At the DFT (PBE) level, the (010) face of Zn2SiO4 (space group No. 55) (film thickness 9.4 Å) shows an electron affinity of 3.6 eV. At the DFT (PBEsol) level, the (010) surface of Bi3SbS3Te3 (space group Cm) (4.2 Å film) shows an electron affinity of 3.5 eV. At the LAK level, the (010) surface of SnSi5 (space group Imm2) (11.9 Å film, hydrogen-capped) shows an electron affinity of 3.4 eV. According to PBEsol+D3(BJ), a (010)-oriented film of KO3Cl (roughly 11 Å in thickness, outermost O sites occupied by S) has an electron affinity of 2.8 eV. According to AM05, the (11-20) surface of Ga3B2As4Sb (space group R3m) (3.9 Å film) has an electron affinity of 3.8 eV. According to DFT (PBE), a (010)-oriented film of Y3Sc2InN6 (~7 Å slab cut parallel to the {110} planes of the tetragonal parent structure) has an electron affinity of 2.5 eV. At the DFT-LDA level, an atomically thin sheet of 4H-CdI2 (2-layer) shows an electron affinity of 4.1 eV. According to revPBE+D3(BJ), the (010) face of Sr2CN2Cl2 (space group No. 12) (film thickness 8.5 Å) has an electron affinity of 1.4 eV. According to r²SCAN+D3(BJ), an atomically thin sheet of GaS (space group No. 166) (2-layer) has an electron affinity of 3.6 eV. According to HSE06@PBE, the (010) face of monoclinic ZrO2 (film thickness 7.9 Å) has an electron affinity of 1.3 eV. In experiments on ZrO2 (phase not stated), the electron affinity is 2.07 eV. At the PBEsol+D3(BJ) level, the (010) face of InGa4PSb4 (space group No. 8) (film thickness 4.3 Å) shows an electron affinity of 3.7 eV. At the HSE06@PBE level, an atomically thin sheet of InGaSe2 (space group No. 186) (layer count 1) (remark: doubtful) shows an electron affinity of 4.2 eV. At the DFT (PBEsol) level, C substituting for N in a sheet of BN (1 in 16) shows an electron affinity of 5.0 eV. According to DFT (PBE), the (010) face of Li2TaNbO6 (space group No. 38) (film thickness 6.6 Å) has an electron affinity of 3.7 eV. At the HSE06@PBE level, the (001) face of α-cristobalite SiO2 (film thickness 8.8 Å) shows an electron affinity of 3.9 eV. In the lab, SiO2 (phase not stated) shows an electron affinity of 0.9 eV. At the DFT (PBE) level, the (110) face of GeSiO4 (space group No. 20) (film thickness 5.1 Å) shows an electron affinity of 4.2 eV.